DFT results

LaYSe3 (Fddd), (010) surface by r2SCAN+rVV10 -> surface energy 0.50 J/m²
Mo₄K₃O₁₂ (R3̄, #148) by r2SCAN+U -> bulk modulus 19 GPa
MgAl2O4 (R-3m) by r²SCAN -> calculated band gap 3.28 eV
CaHf31C16N16 (R3m) by r²SCAN -> calculated band gap 0.00 eV
Al₂Ga₆ZnTi₃ (P4/mmm, #123) by r²SCAN -> calculated band gap 0.00 eV
Ba8O(O2)7 (C2/m) by r²SCAN -> electronic permittivity by r2SCAN 3.43
Cr3O5 (Cmcm), (110) surface by r2SCAN+rVV10 -> surface energy 1.27 J/m²
Zr₂₁Si₆C₆N₂₂ (R3̄m, #166) by r²SCAN -> net moment 0.00 μB per atom
AgNdO₂ (R3̄m, #166) by r²SCAN -> shear modulus 25 GPa, Young's modulus 70 GPa
Fe₂AgF₇ (P1̄, #2) by r²SCAN -> net moment 0.00 μB per atom
Ga₆SbIO₁₄F₂ (Imm2, #44) by optB86b-vdW -> net moment 0.00 μB per atom
PtCs₂Ge₂ (P1̄, #2), compare: mixture by PBEsol against the same mixture relaxed again -> energy in PBEsol above the mixture of its competing phases 89 meV per atom
Cu₂BaTe₂ (I4/mmm, #139) by r²SCAN -> net moment 0.00 μB per atom
CoTa₈SiSb₄H₂ (I422, #97) by r²SCAN -> largest atomic moment 1.47 μB, magnetisation 0.00 T, size of the spin polarisation at Fermi level 0.00 %, lead of parallel spins over the best other order -9 meV per magnetic atom
Pt5Al3 (Cmmm), (110) surface by r²SCAN -> surface energy 1.82 J/m²
BiTa₆O₃₀As₅(001) (P4̄, #81), against: Si by HSE06, as a correction to r2SCAN+rVV10 -> ionisation energy by HSE06 10.73 eV, electron affinity by HSE06 7.67 eV
MgSi₂O₅(010) (P2/c, #13) by r²SCAN -> ionization potential 7.56 eV
Th3As3Te (R3c) by r²SCAN -> energy of formation -1.48 eV per atom
GaLa₂N₃(001) (C2/c, #15) by r2SCAN+rVV10 -> semilocal ionisation energy 4.26 eV, semilocal electron affinity 2.20 eV
Li10SrLa4Al4SiO20 (Cm), (010) surface by r²SCAN -> surface energy 1.39 J/m²
Mo₆BiY₁₁Ba₁₈O₅₄ (C2/m, #12) by r²SCAN -> energy above competing phases 24 meV/atom
HgSi₇P₁₆O₅₆ (P1̄, #2), nonmagnetic calculation by r²SCAN -> calculated band gap 0.26 eV
BiGa2S4 (P4/nnc) by r²SCAN -> shear modulus 20 GPa, Young's modulus 47 GPa
C₈O₁₅S(101̄) (P2₁, #4) by r2SCAN+rVV10 -> surface energy 0.12 J/m²
Li3Y7Ge2S8 (P1) by an optimally tuned hybrid (PBE-based, with a spin-orbit correction) -> calculated excess of the least direct gap over the band gap, by the optimally tuned hybrid 0.01 eV
CuAu-ordered Ga2SbAs (P-4m2), (210) surface by r2SCAN+rVV10 -> surface energy 0.82 J/m²
BeAl₂O₄ (beryllium aluminate) (Pnma, #62), N-on-O substitution by the study of a defect (r2SCAN, against HSE06's band edges) -> defect's formation energy in mid-gap, under the growth that favours it 1.51 eV
Cu₅LiNa₄O₆F₂ (P2₁/m, #11) by r2SCAN+U (remark: the magnetic order is undecided) -> largest atomic moment 0.64 μB, magnetisation 0.11 T, size of the spin polarisation at Fermi level 84 %, lead of parallel spins over the best other order 0.0 meV per magnetic atom
IrRuY₂ (P4/mmm, #123) by r²SCAN -> volume 19.7 Å³ per atom
AlPtPa (F4̄3m, #216) by r²SCAN -> energy of formation -0.77 eV per atom
AlGaZnHf (Pmmm, #47) by r²SCAN -> bulk modulus 118 GPa
Sc₂O₂Se (P2₁/m, #11) by HSE06 -> calculated band gap 2.99 eV